Simulation summary

surface reaction between N(CH3)2* and HCOOH* giving HN(CH3)2* and HCOO* on molybdenum (110) by rev-vdW-DF2 (remark: not checked against measurements) => reaction energy with each species adsorbed separately -0.39 eV
cyclo[C(CHCH2)CHCHCHCHCH]* + O* → cyclo[C(CHCH)CHCHCHCHCH]* + OH* on Ru(10-15) by optB88-vdW//rev-vdW-DF2 (remark: not checked against measurements) => reaction energy with each species adsorbed separately 0.37 eV
amorphous SiO2 with 4.1 OH/nm², reaction O-H* + Ru(EtCp)2 → O-Ru(EtCp)* + EtCpH (Ru(EtCp)2 = bis(ethylcyclopentadienyl)ruthenium) at a full inhibitor layer of pivalic acid (bound by tBuCOOH + OH* → C5H9O2* + H2O; 2.8 per nm²), less one molecule per cell,, 1.45 nm² cell by r2SCAN+rVV10 (remark: not checked against measurements; one patch of a glass that a learned potential made; the separated products may be too high; the slab has a lower form) => ΔE_rxn (separated reactants → separated products) 1.84 eV
the reaction cyclo[CCCH2CHCCCHCH2]* → CCHCH2CCCH2CHC* on Rh(211) by r2SCAN+rVV10//rev-vdW-DF2 (remark: not checked against measurements; the slab's lower magnetic state isn't used) => reaction energy with each species adsorbed separately -0.47 eV
clean W(110), reaction Hf(NMe2)4 → C8H23HfN4* + H* (by C-H scission; Hf(NMe2)4 = tetrakis(dimethylamido)hafnium) at a full inhibitor layer of aniline (bound by aniline → C6H6N* + ½ H2; 2.0 per nm²), less one molecule per cell,, 1.48 nm² cell by r2SCAN+rVV10 (remark: not checked against measurements) => ΔE_rxn (separated reactants → adsorbed products) -3.82 eV
Si(100)-(2×1), with one Cl on each dimer atom, etch step (*Si)2(*SiCl)SiCl → the surface without it + SiCl2(g) (SiCl2 leaving, with its neighbour's Cl), 1.18 nm² cell by HSE06-D3(BJ)//r2SCAN+rVV10 (remark: not checked against measurements) => reaction energy with products at infinite separation, best site found 5.78 eV
dissociation step *SiF(CH3)2 → *SiFCH3 + *CH3 on the (111) facet of Ir by r2SCAN+rVV10//rev-vdW-DF2 (remark: not checked against measurements) => reaction energy with each species adsorbed separately -0.54 eV